an N vacancy near the interface of Al2O3 on Al0.25Ga0.75N(0001) (6.1 Å into the Al0.25Ga0.75N from interface 2, the N face, (000-1), of Al0.25Ga0.75N against Al2O3, at a site bonded to 1 Al + 3 Ga) was studied in HSE06 (remark: one site in one model), where its shortest distance across the vacancy, Ga-Ga (charge state +1) equals 3.19 Å.